{"formula": "α-cristobalite SiO₂(101) surface with 4.9 single silanol groups per nm²", "case": "band of the skeletal bend at N bonded to two C and Mo (mixed with the skeletal bend at Mo bonded to three N and O; torsion of CH3 bonded to N; one mode per cell) at the reacting site before the step O-Mo(NMe2)3* → O-MoH(NMe2)2* + MeN=CH2 (earlier: Mo(NMe2)4 binds at O-H and loses NMe2 as HNMe2), cell covering 1.6 square nanometres", "xc": "rev-vdW-DF2", "remark": "not checked against measurements; less sure, as it couples to atoms that were held", "absolute IR intensity A per cell (E-field perpendicular to the surface) [km/mol]": 4.4}
{"formula": "Si(100)-(2×1)-H phase with all dimers doubly occupied as H–Si–Si–H", "case": "band of the Mo-Cl stretch of Cl bonded to Mo (mixed with the motion of the slab's own bonds; one mode per cell) at the reacting site after the step Si-H* + MoCl5 → Si-MoCl4* + HCl, cell covering 1.2 square nanometres", "xc": "r²SCAN+rVV10", "remark": "not checked against measurements; the product may have lower forms; less sure, as it couples to atoms that were held", "absolute IR intensity A per cell (E-field perpendicular to the surface) [km/mol]": 0.3}